DFT results

Q: What does r²SCAN+rVV10 give for the reaction WCl4* → WCl3* + Cl* (further dissociation; following WCl5 → WCl4* + Cl*; the grafted W is bonded to three Pt of the surface) on Pt(111) surface, no adsorbates or surface termination groups (1.07 nm² surface cell) (remark: its electronic state is in doubt)?
A: The TS bond length of the W–Cl bond that is cleaved is 3.43 Å and the lower limit of the transition-state imaginary frequency is 51 1/cm.

Task: estimate the LAK on r²SCAN geometries result for an O atom (bonded to 3 Ga; 3.30 Å from the defect) at an O vacancy (charge +2; the missing O was bonded to 3 Ga; nearest metals Ga at 2.0 Å, Ga at 2.2 Å, Ga at 2.3 Å, Ga at 3.2 Å and In at 3.5 Å) in amorphous In-Ga mixed oxide with a molar In-to-Ga ratio of 1:1 (remark: such values missed their lab check; a learned potential made the glass).
Answer: ¹⁷O NMR quadrupolar coupling parameter C_Q 6.25 MHz

Q: What does r²SCAN+rVV10 give for the band of the O-H stretch of hydrogen-bonded OH bonded to two Zn (the higher in wavenumber of 2 such; one mode per cell) at the reacting site after the step O-MoO2Cl* + H2O → O-MoO2(OH)* + HCl (earlier: MoO2Cl2 binds at O-H and loses Cl as HCl) on amorphous InGaZnO4 slab bearing 6.9 OH per square nanometer of surface (cell area 1.2 nm²) (remark: not checked against measurements; one small patch, and a learned potential made the glass; the product may have lower forms)?
A: The IR band intensity per simulation cell (electric field along the surface normal) is 29 km/mol.

Q: What does PBE0-D3(BJ)/SMD//B3LYP-D4 with no outer waters give for the aqueous conversion of [Fe(C6H5O7)(OH)(H2O)2]²⁻ (octahedral, quintet, ligand bound by 1 alcohol OH and 2 carboxyl O, protonated at coordinated alcohol O) to [Fe(C6H5O7)(OH)(H2O)3]²⁻ (octahedral, quintet, ligand bound by 1 alcohol OH and 1 carboxyl O, protonated at coordinated alcohol O) (balanced by liquid water; ligand, in any protonation state: citrate) (remark: not checked against measurements)?
A: The standard-state Gibbs free energy change (25 °C) is 27.7 kJ mol⁻¹.